Task: estimate the scalar-relativistic r²SCAN result for an isolated pair of neutral Si and Kr atoms (lowest electronic state found, spin-unrestricted).
Answer: mean-square total spin ⟨S²⟩ at a distance of 1.8 Å 2.02, mean-square total spin ⟨S²⟩ at a distance of 2 Å 2.02, mean-square total spin ⟨S²⟩ at a distance of 2.2 Å 2.02, mean-square total spin ⟨S²⟩ at a distance of 2.4 Å 2.02, mean-square total spin ⟨S²⟩ at a distance of 2.6 Å 2.01 and mean-square total spin ⟨S²⟩ at a distance of 2.8 Å 2.01

Task: estimate the scalar-relativistic r²SCAN result for a two-atom system of uncharged Zn and Xe in free space (lowest electronic state found, unrestricted calculation).
Answer: mean-square total spin ⟨S²⟩ at a distance of 0.3 Å 0.00, mean-square total spin ⟨S²⟩ at a distance of 0.35 Å 0.00, mean-square total spin ⟨S²⟩ at a distance of 0.4 Å 2.00, mean-square total spin ⟨S²⟩ at a distance of 0.45 Å 6.01, mean-square total spin ⟨S²⟩ at a distance of 0.5 Å 6.00 and mean-square total spin ⟨S²⟩ at a distance of 0.6 Å 1.01